| Crystal | Space group | Method | Remark | Result |
|---|---|---|---|---|
| AgCa<sub>4</sub>Ga | P4/mmm | r2SCAN | - | EFG tensor eigenvalue V<sub>zz</sub> for Ag -1.72 ×10²¹ V/m²; electric field gradient asymmetry η at the silver nucleus 0.00; EFG tensor eigenvalue V<sub>zz</sub> for Ga -3.57 ×10²¹ V/m²; electric field gradient asymmetry η at the gallium nucleus 0.00; magnitude of C<sub>Q</sub>(Ga) 14.8 MHz; highest-frequency Ga NQR line 7.38 MHz |
| As<sub>3</sub>CaCu<sub>4</sub> | P4/mmm | r2SCAN | - | cell volume per atom 17 A^3/atom |
| CF<sub>3</sub>ORb | P2<sub>1</sub>/c | r2SCAN | - | ΔE<sub>hull</sub> 0.0 meV/atom; cohesive energy 4.45 eV per atom; volumetric mass density 3.05 g/cm³ |
| AlBaF<sub>7</sub>Zn | P2<sub>1</sub>/c | r2SCAN | - | mean atoms-in-molecules (AIM) charge on Ba 1.76 e; mean atoms-in-molecules (AIM) charge on Zn 1.54 e; mean atoms-in-molecules (AIM) charge on Al 2.64 e; mean atoms-in-molecules (AIM) charge on F -0.85 e |
| Ca<sub>3</sub>Cl<sub>8</sub>Na<sub>2</sub> | C2/m | r2SCAN with spin–orbit coupling | - | valence-band spin splitting Δ<sub>v</sub> 0.00 meV; VB spin-splitting coefficient α 0.00 eV Å; SOC-induced conduction-band spin splitting 0.00 meV; conduction-band spin-splitting coefficient α 0.00 eV Å |
| Al<sub>2</sub>NiRh | Pmma | r2SCAN | - | interband imaginary permittivity ε″ at 3 eV 8.6; interband imaginary permittivity ε″ at 5 eV 6.6 |
| Ni5PtAl2 | Pbam | r2SCAN | - | N_3d(E<sub>F</sub>) of Ni in states/(eV·Ni atom) 0.56; N_5d(E<sub>F</sub>) of Pt in states/(eV·Pt atom) 0.24; N_3p(E<sub>F</sub>) of Al in states/(eV·Al atom) 0.13 |
| Ag2ZrTeO6 | Fm-3m | r2SCAN | - | distance between the nearest tellurium and oxygen atoms 1.91 angstrom; distance between the nearest zirconium and oxygen atoms 2.07 angstrom; distance between the nearest silver and oxygen atoms 2.82 angstrom |
| NaSe<sub>8</sub>Ti<sub>5</sub> | C2/m | r2SCAN | - | stiffness matrix element C<sub>46</sub> 8.9 GPa |
| Y2InAl | P4/mmm | r2SCAN | - | EFG tensor eigenvalue V<sub>zz</sub> for Y 0.12 ×10²¹ V/m²; electric field gradient asymmetry η at the yttrium nucleus 0.00; EFG tensor eigenvalue V<sub>zz</sub> for In -0.37 ×10²¹ V/m²; electric field gradient asymmetry η at the indium nucleus 0.00; magnitude of C<sub>Q</sub>(In) 6.87 MHz; highest-frequency In NQR line 1.14 MHz |
| Mg<sub>3</sub>PdRh<sub>2</sub>Sn<sub>3</sub> | P-62m | r2SCAN | - | interband imaginary permittivity ε″ at 0.5 eV 45; interband imaginary permittivity ε″ at 0.75 eV 51; interband imaginary permittivity ε″ at 1 eV 34; interband imaginary permittivity ε″ at 1.25 eV 31; interband imaginary permittivity ε″ at 1.5 eV 23; interband imaginary permittivity ε″ at 2 eV 15 |
| Sc2Ti2Sn2N | I4/mmm | r2SCAN | - | DOS at E<sub>F</sub> 0.68 per eV per atom |
| Au<sub>4</sub>Ca<sub>3</sub>Zn<sub>2</sub> | C2/m | r2SCAN | - | calculated band gap 0.0 eV |
| GaO<sub>2</sub>PS<sub>2</sub> | C2 | r2SCAN | - | distance between the nearest phosphorus and oxygen atoms 1.54 angstrom; distance between the nearest gallium and oxygen atoms 1.89 angstrom; distance between the nearest phosphorus and sulfur atoms 2.05 angstrom |
| Co<sub>3</sub>Ir<sub>2</sub>Rh | P2<sub>1</sub>/m | r2SCAN | - | N(E<sub>F</sub>) with SOC 0.96 per eV per atom; atomization energy per atom with SOC 5.29 eV per atom |
| NaFe3V3O12 | P1 | r2SCAN+U | - | Curie–Weiss θ -5.9 K |
| S<sub>4</sub>Se<sub>2</sub>Ta<sub>2</sub>V | Cm | r2SCAN+rVV10 shifted to the HSE06 gap | - | static refractive index n(0) 3.61; high-frequency dielectric constant 13.0; refractive index n (λ = 589 nm) 3.20; long-wavelength Δn 0.794; birefringence at a wavelength of 589 nm 0.611; direct-transition absorption onset at α = 1 × 10⁴ cm⁻¹ 1.02 eV |
| Cl<sub>6</sub>Cs<sub>2</sub>PTl | Fm-3m | r2SCAN with spin–orbit coupling | - | valence-band spin splitting Δ<sub>v</sub> 0.00 meV; VB spin-splitting coefficient α 0.00 eV Å; conduction-band split-off energy 0.53 eV; SOC-induced conduction-band spin splitting 0.00 meV; conduction-band spin-splitting coefficient α 0.00 eV Å |
| Ca2Au6In | P-3m1 | r2SCAN | - | CIELAB lightness 88; a* value -1; CIELAB b* 5; C*<sub>ab</sub> 6 |
| BNdPt<sub>3</sub> | P4mm | r2SCAN | metallic, and in good metals electrons carry most of the heat | electronic contribution to the thermal conductivity at room temperature (Wiedemann–Franz law) 88 W/m-K; Pugh's ductility index (B/G) 2.81; longitudinal sound velocity 4.28 km/s; transverse sound velocity 2.10 km/s; mean sound speed 2.36 km/s; Debye temperature T<sub>D</sub> 276 K; κ<sub>L</sub>,min 0.73 W/m-K |
| AgAuMg<sub>2</sub> | Fm-3m | r2SCAN | - | N_4d(E<sub>F</sub>) of Ag in states/(eV·Ag atom) 0.025; N_5d(E<sub>F</sub>) of Au in states/(eV·Au atom) 0.040 |
| P<sub>6</sub>Pu<sub>5</sub>Y | C2/m | r2SCAN | - | EFG tensor eigenvalue V<sub>zz</sub> for Y 0.37 ×10²¹ V/m²; electric field gradient asymmetry η at the yttrium nucleus 0.31 |
| S<sub>2</sub>Te | C2 | r2SCAN with spin–orbit coupling | - | valence-band spin splitting Δ<sub>v</sub> 52 meV; SOC-induced conduction-band spin splitting 75 meV; conduction-band spin-splitting coefficient α 0.46 eV Å |
| GaKPo<sub>2</sub> | I4/mcm | r2SCAN+rVV10 | - | electron DOS mass m<sub>de</sub> 0.23 mₑ; conduction-band effective DOS at room temperature 2.8e+18 cm⁻³; CB1–CB2 separation 2.04 eV; m<sub>h</sub>* 0.55 mₑ; hole DOS mass m<sub>dh</sub> 1.6 mₑ; effective density of states at the valence band edge at room temperature 5.1e+19 cm⁻³ |